Simulation summary

Task: estimate the HSE06 on r2SCAN+rVV10 geometries result for monoclinic (P21/c) ZrO2 with Al on 3.12% of cation sites and H on 1.56% of anion sites (relaxed lattice parameters and positions (zero stress), one Zr31AlO63H SQS, no configurational averaging) (remark: not checked against measurements).
Answer: highest filled level relative to the polar Pca21 phase's (aligned at the anions) 0.11 eV and lowest empty level relative to the polar Pca21 phase's (aligned at the anions) -0.12 eV

Task: estimate the DD-PBE0 on HSE06 geometries result for the point defect Re_Zn in wurtzite zinc(II) oxide [P63mc] (charge +2, spin 3/2, about Cs symmetry, nucleus: Zn with 4 O at 1.92 to 2.09 Å, 3.06 Å from the atom with the most spin, mean of 2 alike).
Answer: quadrupole coupling eQVzz/h of ⁶⁷Zn 30.4 MHz and net spin on the atom (in its Voronoi cell) 0.009 electrons

Q: What does PBEsol ΔSCF on r2SCAN geometries give for Be_B–v_N in zinc-blende boron nitride (charge +2, atom: Be with 3 N at 1.57 to 1.58 Å, part of the defect) (remark: such values missed their lab check, which had only other elements)?
A: The core-level Be 1s binding-energy shift (relative to Be on B's site at charge -1) is 2.95 eV.

Task: estimate the LAK on r2SCAN geometries result for a Zn atom (bonded to 5 O; 3.76 Å from the defect) at an O vacancy with one H 2.6 Å away (charge -1; as H on metal; the missing O was bonded to 4 Zn; the metals nearest to the vacant site are Zn at 1.5 Å, Zn at 1.6 Å, Zn at 1.8 Å, Zn at 2.1 Å and Zn at 3.5 Å) in amorphous gallium zinc oxide with an atomic Ga:Zn ratio of 1:2 (remark: such values missed their lab check; a learned potential made the glass; metals trap two of the electrons, and in HSE06 such forms are almost never as stable as charge +1).
Answer: quadrupole coupling C_Q of ⁶⁷Zn 18.0 MHz

Task: estimate the r2SCAN on r2SCAN+rVV10 geometries result for a surface Ni atom (bonded to 4 Si, and to S of the adsorbate; 0.2 Å above the adsorbate-free surface's top heavy atom) beside reacted SF4 (split into F2S (on Ni) and 2 × F (on Si)) on bare NiSi(010), in the setting Pnma, whose b is the shortest axis (coverage 0.89 per nm²) (remark: the thin slab distorts; the surface is metastable, as it has a lower form; other products may be lower).
Answer: Bader charge of Ni (ground state) -0.36 e and Bader charge of Ni (with the core hole, counting its charge) -0.03 e

Q: What does DD-r2SCAN give for P_Si–P_Si in beta-trisilicon tetranitride (overall spin moment 1 μB when the defect charge is +1, 0 μB when it is 0, metastable arrangement when it is +1) (remark: it has rearranged away from the named sites; one charge is never the lowest (negative U))?
A: The transition level above valence band (+1/0) is 2.36 eV and the transition level below conduction band (+1/0) is 4.60 eV.

Q: What does r²SCAN give for elemental silicon [P63/mmc] (hexagonal-diamond structure, in tension along [10-10], other stresses relaxed) (remark: on a coarse k-mesh that may miss the band edges)?
A: The band gap (at r2SCAN's highest stress) is 0.00 eV.

Task: estimate the r2SCAN+rVV10 result for an unsupported (11-20) slab of corundum-type α-Al2O3 (space group R-3c) containing 6 cation layers (top and bottom surfaces each with 1 × (3 O removed, 2 N put in their place) per 36 Å² in-plane cell, indices in the 4.8 × 4.8 × 13.0 Å basis) (remark: not checked against measurements).
Answer: change from the bulk in the spacing between cation layers 1 and 2 (counted from the surface, mean of both faces) -1.0 %, change from the bulk in the spacing between cation layers 2 and 3 (counted from the surface, mean of both faces) 0.5 % and change from the bulk in the spacing between cation layers 3 and 4 (counted from the surface, mean of both faces) 0.0 %

Task: estimate the ωB97M-V//ωB97X-D3(BJ) result for the reactant complex of the gas-phase protolysis Ir(acac)(cod) + H2O2 → Ir(OOH)(cod) + Hacac (singlet; Hacac: acetylacetone (enol), acac: acetylacetonate, cod: 1,5-cyclooctadiene) (remark: not checked against measurements).
Answer: enthalpy at 298 K relative to the separated reactants -29.2 kJ/mol

Q: What does r2SCAN+rVV10 with PBEsol's Born charges and ε∞ give for rutile TiO2 with 2 La for Ti and 1 O vacancy in 16 formula units (lowest arrangement found, stress-free, space group P1, the ideal rutile cell's axes a ≤ b, single domain at 0 K and fixed strain) (remark: this method missed its lab check; the rutile cell is partly reconstructed; the rutile cell can't hold a distortion that may lower it; another form of the cell is lower in this method; the field probably drives it into or near another form; the cell is polar, so this may be a frozen ferroelectric's response; undoped rutile TiO2 comes out much too soft)?
A: The permittivity between fields of ±1 MV/cm (along c) is 125, the polarization induced by 1 MV/cm (along c, in the softer sense) is 15.62 μC/cm² and the energy density stored at 1 MV/cm (along c, in the softer sense) is 9.30 J/cm³.

Q: What does DD-RSH-CAM give for Ni on Y's site in rhombohedral YOF [R-3m] (remark: less sure for a partly filled d or f shell; the carriers may be the host's own; a charge may not be stable; the host's gap may be too wide; this method missed its lab check)?
A: The transition level above valence band (+2/0) is 2.64 eV, the transition level below conduction band (+2/0) is 5.88 eV, the transition level above valence band (-2/-3) is 8.18 eV and the transition level below conduction band (-2/-3) is 0.34 eV.

Q: What does DD-r2SCAN give for Li_Ga–P_N in wurtzite gallium(III) nitride [P63mc] (lowest-energy structure taken separately for each charge) (remark: not checked against measurements)?
A: The lowest principal value of the elastic dipole (positive if it expands the crystal) (charge -1, Fermi level at the valence band top) is 10.1 eV, the middle principal value of the elastic dipole (positive if it expands the crystal) (charge -1, Fermi level at the valence band top) is 18.0 eV and the highest principal value of the elastic dipole (positive if it expands the crystal) (charge -1, Fermi level at the valence band top) is 18.0 eV.

Q: What does HISS give for interstitial hydrogen near the interface between amorphous HfO2 and the underlying amorphous SiO2 (distance to interface 1 = 0.8 Å, in a-HfO2, CN(O) = 1 at q = +1, CN(Hf) = 2 at q = -1, EF - E_VBM(a-HfO2) = 0, μ referenced to H2 molecules) (remark: one site in one model; not checked against measurements)?
A: The formation energy (charge +1) is -3.56 eV and the formation energy (charge -1) is 4.94 eV.

Q: What does LAK on r2SCAN geometries give for an H atom (neighbours Zn at 1.64 Å (which has 3 O), In at 2.13 Å (6 O); nearest O at 2.60 and 2.65 Å) at an O vacancy with one H 2.3 Å away (charge 0; as H on metal; the missing O was bonded to 1 In and 3 Zn; the metals nearest to the vacant site are Zn at 1.7 Å, Zn at 1.8 Å, Zn at 1.8 Å, In at 2.3 Å and Ga at 3.6 Å) in non-crystalline In–Ga–Zn oxide with [In]:[Ga]:[Zn] = 1:1:4 (remark: a learned potential made the glass; it may ionize in a larger cell; this form is never the stable one in HSE06)?
A: The net s spin on the atom (in its PAW sphere) is 0.035 electrons.

Q: What does PBEsol on r2SCAN geometries give for Fe migration by the vacancy mechanism in RhSi [Pnma] (on Rh's site, paired with a vacancy of Rh, axes b < a < c) (remark: not checked against measurements)?
A: The solute-vacancy binding energy (positive if they attract) is 0.09 eV.

Task: estimate the RPBE//rev-vdW-DF2 result for the reaction HCOOH* → HCO* + OH* on Ru(10-15) precovered with 1.2 dmbd per nm² (1.69 nm² cell, dmbd: 2,3-dimethylbutadiene).
Answer: reverse activation barrier from the separately adsorbed products 1.23 eV

Q: What does r²SCAN give for Ga at the fcc Cu Σ17(410)[001] symmetric tilt grain boundary (Cu substitutional site, 2.7 Å off the boundary plane, 1 solute/0.79 nm²) (remark: this method missed its lab check)?
A: The segregation energy from a substitutional site in bulk Cu (negative if bound) is -0.02 eV.

Q: What does HSE give for the point defect Pt_Ga in β-gallia [C2/m] (charge 0, spin 1/2, on the Ga site with 6 O at a mean 2.00 Å, about C1 symmetry, nucleus: O with 3 Ga at 1.84 to 2.01 Å and 1 Pt at 2.29 Å, 2.29 Å from the atom with the most spin)?
A: The principal ¹⁷O hyperfine value (smallest in size) is -75.8 MHz, the principal ¹⁷O hyperfine value (middle in size) is -76.0 MHz, the principal ¹⁷O hyperfine value (largest in size) is -141 MHz and the core-polarization part of the isotropic ¹⁷O hyperfine coupling is 17.4 MHz.

Q: What does r2SCAN+rVV10 give for a top Ti atom (originally bonded to 5 O) carrying 1 CF3COO (the surface has 1 H on its O atoms) on bare anatase TiO2(101) surface (1.55 nm² surface cell)?
A: The Bader charge of the Ti atom is 2.35 e, the total Bader charge of the ligands is -0.72 e, the outward displacement of the Ti atom is 0.18 Å, the length of the Ti atom's shortest bond to the surface is 1.81 Å and the number of the Ti atom's remaining bonds to the surface is 5.

Task: estimate the r²SCAN result for H interstitial near the o-Hf0.5Zr0.5O2(100)/a-SiO2 interface (6.4 Å from interface 1 in a-SiO2, bonded to 1 O for q = +1 and to 1 Si for q = -1) (remark: one site in one model; the H stays a proton, with its electrons on the stack's own atoms; its depth differs with its charge; the same calculation in HSE06 missed its lab check).
Answer: effective correlation energy U (charge 0) -0.83 eV

Task: estimate the r2SCAN+rVV10 result for the reaction Si-O + H2S → Si-SH + H-O of one molecule with one Si-O bond in phosphosilicate glass (PSG) with P:Si = 1:8 (Si32P4O74 model) (single typical site: bond length 1.61 Å, Si under attack with 4 O neighbors, departing O with 2 Si neighbors and a bond angle of 158°) (remark: this method missed its lab check on reaction energies; the glass is a bond-switching model).
Answer: free energy of reaction (each gas at 1 bar, 25 °C) 1.54 eV, free energy of reaction (each gas at 1 bar, 400 °C) 2.15 eV and free energy of reaction (each gas at 1 bar, 900 °C) 2.91 eV

Q: What does r2SCAN molecular dynamics give for one impact of a neutral 25 eV Ar atom on initially bare TiN(100), after adding 8.4 Cl per nm² (normal incidence, impact parameters 1.36 Å to Cl (2.2 Å above the surface) and 1.01 Å to N (0.3 Å below), slab at 0 K, depth measured from the topmost host atom, positive inward) (remark: one trajectory, not a mean)?
A: The distance from the projectile to its nearest atom (at 1.2 fs) is 3.67 Å, the distance from the projectile to its nearest atom (at 7.1 fs) is 3.07 Å, the distance from the projectile to its nearest atom (at 13 fs) is 2.51 Å, the distance from the projectile to its nearest atom (at 19.2 fs) is 2.05 Å, the distance from the projectile to its nearest atom (at 25.9 fs) is 1.88 Å and the distance from the projectile to its nearest atom (at 33.3 fs) is 2.20 Å.

Q: What does HSE give for a Si dangling bond (backed by one Ge, one O and one Si) with added NH2 near the interface of HfO2/SiO2 on Si0.5Ge0.5(001) strained to Si (0.6 Å into the Si0.5Ge0.5 from interface 1, the upper (001) face of Si0.5Ge0.5 against SiO2) (remark: one site in one model)?
A: The net spin moment (charge state 0) is 0.00 μB.

Task: estimate the r2SCAN+rVV10 with spin–orbit coupling result for gallium substituting for tin in a free-standing black-phosphorus-like puckered SnSe monolayer (remark: such values missed their lab check).
Answer: transition level above valence band (+1/-1) 0.61 eV, transition level below conduction band (+1/-1) 0.69 eV and transition level relative to the vacuum level (+1/-1) -4.03 eV

Task: estimate the HSE06 at r2SCAN's lattice result for the point defect H_i in tetragonal stannous oxide (charge +1, C1 but nearly Cs symmetry, local vibrational mode: the highest of 3, mainly a stretch of O-H) (remark: the structure may be metastable in r2SCAN).
Answer: harmonic wavenumber 3410 cm-1

Task: estimate the harmonic transition-state theory on optB88-vdW//rev-vdW-DF2 result for the reaction Cu(cyclo[CH2CH2CHCHCH2CHCHCH])(hfac)* → Cu(hfac)* + cyclo[CH2CH2CHCHCH2CHCHCH]* on Al/Cu-terminated θ-CuAl2(101) (hfac: hexafluoroacetylacetonate) (remark: the same calculation in rev-vdW-DF2 missed its lab check on barriers; a bond is so stretched that an adsorbate may be little more than its pieces).
Answer: log10 of the forward rate constant in s⁻¹ (200 °C) 9.5, log10 of the forward rate constant in s⁻¹ (300 °C) 10.0 and log10 of the forward rate constant in s⁻¹ (400 °C) 10.4

Task: estimate the LAK ΔSCF on r2SCAN geometries result for an O atom (neighbours Ga at 1.86 Å (which has 4 O), Ga at 1.94 Å (4 O), Zn at 2.10 Å (4 O), Zn at 2.25 Å (5 O); 2.4 Å from the defect) at an O vacancy holding one H (charge +1; as H on metal; the missing O was bonded to 1 Ga and 2 Zn; nearest metals Zn at 2.0 Å, Ga at 2.1 Å, Zn at 2.3 Å, Ga at 2.9 Å and Ga at 3.2 Å) in amorphous Ga-Zn oxide (Ga:Zn = 1:1) (remark: not checked against measurements; a learned potential made the glass; without the cell's charged background, about 0.2 eV higher per unit of positive charge).
Answer: core-level O 1s binding-energy shift (relative to its element's mean in the defect-free film) 0.20 eV

Q: What does r2SCAN+rVV10 give for the reaction O-SiH3* + MeNH2 → O-SiH2(NHMe)* + H2 (co-reactant's ligand exchange; following O-H* + SiH3(NiPr2) → O-SiH3* + HNiPr2; the grafted Si is bonded to one O of the surface) on α-cristobalite SiO2(101) with a single-silanol surface concentration of 4.9 × 10¹⁴ cm⁻² (1.63 nm² supercell)?
A: The lower bound on the transition state's imaginary frequency is 680 cm-1.

Q: What does HSE06 on r2SCAN+rVV10 geometries give for antipolar orthorhombic (Pbca) ZrO2 with Ce on 12.5% of the cation sites (clamped to the polar phase's (111) plane at 0% biaxial strain, in its own lowest orientation, one quasi-random Zr28Ce4O64 cell) (remark: not checked against measurements)?
A: The energy relative to the polar Pca21 film is 3.4 meV per formula unit.

Q: What does r²SCAN give for B_Si–Ge_Si in 4H-carborundum (4H host, defect of charge -1 at the Si site having 4 C atoms between 1.89 and 1.90 Å away)?
A: The Bader charge of C (one atom 1.1 Å from the defect's centre) is -2.30 e, the Bader charge of C (mean over 2 atoms 2.3 Å from the defect's centre) is -2.62 e, the Bader charge of C (mean over 2 atoms 2.5 Å from the defect's centre) is -2.48 e, the Bader charge of Si (mean over 4 atoms 2.6 Å from the defect's centre) is 2.76 e, the Bader charge of C (one atom 3.1 Å from the defect's centre) is -2.63 e and the Bader charge of C (one atom 3.3 Å from the defect's centre) is -2.48 e.

Q: What does r²SCAN give for the point defect C_Ga in AlAs8Ga7 [F-43m] (chemically ordered alloy, 4a site, 4 As neighbors, mean bond length 2.46 Å)?
A: The distance from the C atom to its nearest neighbour, As (charge +1) is 2.11 Å, the displacement of the C atom from the lattice site (charge +1) is 0.02 Å, the distance from the C atom to its nearest neighbour, As (charge 0) is 2.13 Å, the displacement of the C atom from the lattice site (charge 0) is 0.02 Å, the distance from the C atom to its nearest neighbour, As (charge -1) is 1.99 Å and the displacement of the C atom from the lattice site (charge -1) is 1.08 Å.

Task: estimate the r2SCAN+rVV10 result for 6.3 O per nm² adsorbed on Ge(100)-(2×1) with both atoms of every dimer singly capped by H (1.28 nm² surface cell) (remark: a rebuilt layer, which a real surface needn't reach; from a provisional projection).
Answer: mean O-Ge ICOHP (added O bonded to 1 Ge and 1 H) -7.37 eV, mean O-Ge bond order ICOBI (added O bonded to 1 Ge and 1 H) 0.82, mean O-H ICOHP (added O bonded to 1 Ge and 1 H) -9.16 eV and mean O-H bond order ICOBI (added O bonded to 1 Ge and 1 H) 0.78